Calculated properties

Co3 Mn5 (Im-3m) by DFT (r2SCAN) -> bulk modulus 150 GPa